First-principles data

Calculations on GaAlAsN [Cm] with PET-OMAD-S (machine-learned potential) yield an enthalpy of formation of -0.55 eV per atom.

Calculations on SnHf3O8 [Immm] with PBEsol yield an enthalpy of formation of -3.15 eV per atom.

Calculations on ZnSO4 [I-4] with SevenNet-l3i5 (machine-learned potential) yield an enthalpy of formation of -1.43 eV per atom. As measured, ZnSO4 (orthorhombic, Pnma) has a formation enthalpy of -982.8 kJ/mol (298 K).

Calculations on ordered TiSi0.5Ge0.5 [C2/m] with optB86b-vdW (remark: doubtful: it includes the strain energy of another functional's geometry) yield an enthalpy of formation of -0.51 eV per atom.

With PET-OMat-S (machine-learned potential), we obtain for ordered Sc0.125Ga0.375Al0.5N [R-3m] an enthalpy of formation of -0.85 eV per atom.

With MACE-MPA-0 (machine-learned potential), we obtain for FeNiSe2 [P-3m1] an enthalpy of formation of -0.16 eV per atom.

With PBEsol+D3(BJ), we obtain for a sheet of beta-GaSe [P63/mmc] (1 layer) an enthalpy of formation of -0.43 eV per atom.

Calculations on TiMo2SnS8 [C2/m] with r2SCAN+rVV10 (remark: doubtful: it includes the strain energy of another functional's geometry) yield an enthalpy of formation of -0.85 eV per atom.

With MS2, we obtain for ordered PbSn0.5Si0.5O3 [R-3] (remark: doubtful: it includes the strain energy of another functional's geometry) an enthalpy of formation of -1.81 eV per atom.

With PBEsol, we obtain for La2LuScO6 [P3m1] an enthalpy of formation of -3.51 eV per atom.

With LDA, we obtain for ordered GeSn1.5Si0.5N4 [C2] an enthalpy of formation of -0.32 eV per atom.

With PBE, we obtain for antiperovskite Rb3AuO an enthalpy of formation of -0.65 eV per atom.

With WC, we obtain for Ti3CoPd2Ge3 [Amm2] (remark: doubtful: it includes the strain energy of another functional's geometry) an enthalpy of formation of -0.68 eV per atom.

Calculations on ordered Zn0.5Cd0.5SnO3 [R3] with PBEsol yield an enthalpy of formation of -1.54 eV per atom.

Calculations on an ultrathin sheet of P-Cu2WS4 (1 ML) with vdW-DF-cx (remark: doubtful: it includes the strain energy of another functional's geometry) yield an enthalpy of formation of -0.42 eV per atom.

Calculations on Ru2PtNi [Pmmm] with MACE-MPA-0 (machine-learned potential) yield an enthalpy of formation of 0.12 eV per atom.